Crystal	Case	Method	Remark	Result
the reaction cyclo[C(C)CCHCHCH]* → CCHCHCHCC* on Ir(111)	-	harmonic transition-state theory on r2SCAN+rVV10//rev-vdW-DF2	the same calculation in rev-vdW-DF2 missed its lab check on barriers	log10(k_f/s⁻¹) at 200 °C 3.2; log10(k_f/s⁻¹) at 300 °C 5.1; log10(k_f/s⁻¹) at 400 °C 6.4; common logarithm of the rate constant of the back reaction in s⁻¹ at 300 °C 2.0
the reaction CH3C* → CH2C* + H* on Mo(110)	-	harmonic transition-state theory on RPBE//rev-vdW-DF2	-	log10(k_f/s⁻¹) at 200 °C 6.5; log10(k_f/s⁻¹) at 300 °C 7.6; log10(k_f/s⁻¹) at 400 °C 8.3; lg(k_rev/s⁻¹) at 300 °C, site-normalised, unit coverages 7.9
reaction Ru(EtCp)2* + H* → Ru(EtCp)* + EtCpH* on Ru(0001) precovered with 5.0 H per nm²	1.59 nm² cell, EtCpH: 1-ethylcyclopentadiene	harmonic transition-state theory on rev-vdW-DF2	this method missed its lab check on clean surfaces' barriers; the search may have missed a lower arrangement of the layer; only an estimate, as no saddle converged; may be too fast, as any rise to the separated fragments isn't counted	log10(k_f/s⁻¹) at 200 °C, per site at unit coverages -7.8; log10(k_f/s⁻¹) at 300 °C, per site at unit coverages -4.2; log10(k_f/s⁻¹) at 400 °C, per site at unit coverages -1.7
reaction Rh(acac)(cod)* → Rh(cyclo[CH2CH2CHCHCH2CHCHCH])(acac)* + H* on Rh(111) precovered with 5.1 H per nm²	1.57 nm² cell, acac: acetylacetonate, cod: 1,5-cyclooctadiene	harmonic transition-state theory on r2SCAN+rVV10//rev-vdW-DF2	the same calculation in rev-vdW-DF2 missed its lab check on clean surfaces' barriers; the slab's lower magnetic state isn't used; may be too fast, as any rise to the separated fragments isn't counted	log10(k_f/s⁻¹) at 200 °C 5.3; log10(k_f/s⁻¹) at 300 °C 6.6; log10(k_f/s⁻¹) at 400 °C 7.5
Mo(NH)F* dissociation to Mo(NH)* and F* on the Mo/N termination of β-Mo₂N(001)	-	harmonic transition-state theory on RPBE//rev-vdW-DF2	-	log10(k_f/s⁻¹) at 200 °C -1.0; log10(k_f/s⁻¹) at 300 °C 1.4; log10(k_f/s⁻¹) at 400 °C 3.1
reaction CCHCHCHC* → CHCHCHC* + C* on Si-terminated hexagonal MoSi2(10-11)	-	harmonic transition-state theory on rev-vdW-DF2	this method missed its lab check on barriers; the saddle has no imaginary mode on a rigid slab; the surface itself rearranges; the barrier may be too low, as DFT didn't follow the whole path	log10(k_f/s⁻¹) at 200 °C -4.1; log10(k_f/s⁻¹) at 300 °C -1.2; log10(k_f/s⁻¹) at 400 °C 0.8; lg(k_rev/s⁻¹) at 300 °C, site-normalised, unit coverages 0.4
the reaction SiBr* + H* → HBr* + Si* on Si-terminated C49-TiSi2(021) (axes a < c < b)	-	harmonic transition-state theory on rev-vdW-DF2	this method missed its lab check on barriers	log10(k_f/s⁻¹) at 200 °C, per site at unit coverages -3.2; log10(k_f/s⁻¹) at 300 °C, per site at unit coverages -0.3; log10(k_f/s⁻¹) at 400 °C, per site at unit coverages 1.7; lg(k_rev/s⁻¹) at 300 °C, site-normalised, unit coverages 11.8
reaction Mo(OH)* → Mo* + OH* on Si-terminated Mo₅Si₃(110)	-	harmonic transition-state theory on r2SCAN+rVV10//rev-vdW-DF2	the same calculation in rev-vdW-DF2 missed its lab check on barriers; an earlier saddle may be higher	log10(k_f/s⁻¹) at 200 °C 2.3; log10(k_f/s⁻¹) at 300 °C 4.0; log10(k_f/s⁻¹) at 400 °C 5.3; lg(k_rev/s⁻¹) at 300 °C, site-normalised, unit coverages 11.3
the reaction SiIN(CH3)2* → N(CH3)2* + SiI* on Si-terminated Mo3Si(110)	-	harmonic transition-state theory on r2SCAN+rVV10//rev-vdW-DF2	the same calculation in rev-vdW-DF2 missed its lab check on barriers	log10(k_f/s⁻¹) at 200 °C 7.2; log10(k_f/s⁻¹) at 300 °C 8.3; log10(k_f/s⁻¹) at 400 °C 9.2; lg(k_rev/s⁻¹) at 300 °C, site-normalised, unit coverages 10.2
CH₂* -> CH* + H* on γ-TiAl(110) with Al termination	-	harmonic transition-state theory on optB88-vdW//rev-vdW-DF2	the same calculation in rev-vdW-DF2 missed its lab check on barriers	log10(k_f/s⁻¹) at 200 °C 9.2; log10(k_f/s⁻¹) at 300 °C 9.9; log10(k_f/s⁻¹) at 400 °C 10.4; lg(k_rev/s⁻¹) at 300 °C, site-normalised, unit coverages 5.6
Ta(CH₃)₂* → Ta(CH₃)* + CH₃* on the N-terminated ε-TaN(101̄1) surface	-	harmonic transition-state theory on RPBE//rev-vdW-DF2	-	log10(k_f/s⁻¹) at 200 °C 5.8; log10(k_f/s⁻¹) at 300 °C 7.1; log10(k_f/s⁻¹) at 400 °C 8.1; lg(k_rev/s⁻¹) at 300 °C, site-normalised, unit coverages 5.9
the reaction AlH2(iPr-amd)* → AlH(iPr-amd)* + H* on Cu(111)	iPr-amd: N,N'-diisopropylacetamidinate	harmonic transition-state theory on RPBE//rev-vdW-DF2	-	log10(k_f/s⁻¹) at 200 °C 12.6; log10(k_f/s⁻¹) at 300 °C 12.7; log10(k_f/s⁻¹) at 400 °C 12.8; lg(k_rev/s⁻¹) at 300 °C, site-normalised, unit coverages 11.4; log10 of the reactive sticking coefficient at 300 °C -1.5
reaction Al(N(CH3)2)Cl2* → AlCl2* + N(CH3)2* on Al-terminated θ-CuAl2(001)	-	harmonic transition-state theory on r2SCAN+rVV10//rev-vdW-DF2	the same calculation in rev-vdW-DF2 missed its lab check on barriers	log10(k_f/s⁻¹) at 200 °C 0.9; log10(k_f/s⁻¹) at 300 °C 3.1; log10(k_f/s⁻¹) at 400 °C 4.7; lg(k_rev/s⁻¹) at 300 °C, site-normalised, unit coverages 6.4; log10 of the reactive sticking coefficient at 300 °C 0.0